Computed values

When HfZrTi2Si8 (Cm) is calculated with r2SCAN meta-GGA, the density of states within about 0.4 eV of the Fermi level is 0.258 states/eV per atom and the energy of mixing from HfTiSi4 and ZrTiSi4 in the Amm2 structure is 0.345 meV/atom.
When As_N in tetragonal RuTaN (No. 129) (site fraction 1/8) is calculated with r2SCAN meta-GGA, the density of states within about 0.4 eV of the Fermi level is 0.523 states/eV per atom.
We ran AM05 on a neutral Pt vacancy in Pt (Fm-3m) (27-atom cell) and found that its density of states within about 0.4 eV of the Fermi level is 1.485 states/eV per atom.
We ran RPBE on D022 Al₃Ti (No. 139) and found that its density of states within about 0.4 eV of the Fermi level is 0.442 states/eV per atom.
We ran DFT (PBEsol) on hexagonal AuScSi (No. 189) and found that its density of states within about 0.4 eV of the Fermi level is 0.268 states/eV per atom.
When hexagonal AlBaSi (No. 187) is calculated with r2SCAN meta-GGA, the density of states within about 0.4 eV of the Fermi level is 0.475 states/eV per atom.
We ran DFT-LDA on tetragonal Sc₂AgNaTe₂Se₂ (No. 123) and found that its density of states within about 0.4 eV of the Fermi level is 0.282 states/eV per atom and its energy of mixing from NaAgSc2Te4 and NaAgSc2Se4 in the P4/mmm structure is 26.67 meV/atom.
When V_N× (next to 3 Hf and 3 Nb) in hexagonal Nb₄ZrHf₃N₈ (No. 187) (32-atom host supercell) is calculated with DFT (PBEsol), the density of states within about 0.4 eV of the Fermi level is 0.377 states/eV per atom.
We ran DFT (PBEsol) on V_H× in tetragonal Sr₂AsH (No. 123) (32-atom host supercell) and found that its density of states within about 0.4 eV of the Fermi level is 0.138 states/eV per atom.
We ran AM05 on Hᵢ× in hexagonal SrLi₄ (No. 194) (30-atom host supercell) and found that its density of states within about 0.4 eV of the Fermi level is 0.606 states/eV per atom.
We ran DFT (PBE) on Nᵢ× in trigonal Pb₂Ag₅O₆ (No. 162) (26-atom host supercell) and found that its density of states within about 0.4 eV of the Fermi level is 0.167 states/eV per atom.
When V_Si× (next to 1 Ge, 4 Si and 5 W) in orthorhombic W₄Ge₃Si₅ (No. 38) (24-atom host supercell) is calculated with BLYP, the density of states within about 0.4 eV of the Fermi level is 0.346 states/eV per atom.